DFT results

Formula	Space group	Case	Method	Result	experimental value
α-quartz silicon dioxide	P3$_1$21, No. 152	+2.4% [0001] uniaxial strain	PBEsol	lattice constant a 4.955 angstrom; lattice constant c 5.584 angstrom; density 2.521 g/cm³; mean NN distance 1.621 angstrom; shortest Si–neighbor distance in the first coordination shell 1.621 angstrom; distance from silicon to the furthest atom in its first coordination sphere 1.625 angstrom	unstrained SiO2 (α-quartz, P3121): a = 4.914, c = 5.406 Å (300 K); unstrained SiO2 (β-quartz (low-temperature form, trigonal), P3121): density = 2.65 g/cm³ (293 K)
MgZnSSe	Pmm2	-	PBEsol	lattice constant a 3.955 angstrom; cell parameter along the b axis 3.999 angstrom; lattice constant c 5.666 angstrom; density 3.720 g/cm³; mean NN distance 2.397 angstrom; shortest Se–neighbor distance in the first coordination shell 2.437 angstrom	-